Computed values

Calculations on Fe on Sn's site in rutile SnO2 in P42/mnm (charge +1, spin 3/2, about D2h symmetry, nucleus: Sn with 6 O at 2.05 to 2.15 Å, 3.72 Å from the atom with the most spin, mean of 4 alike) with HSE06 hybrid DFT (remark: the ground state is unsure; the isotropic part lacks core polarization) yield a principal ¹¹⁹Sn hyperfine value (smallest in size) of -30.5 MHz, a principal ¹¹⁹Sn hyperfine value (middle in size) of -30.9 MHz and a principal ¹¹⁹Sn hyperfine value (largest in size) of -33.1 MHz.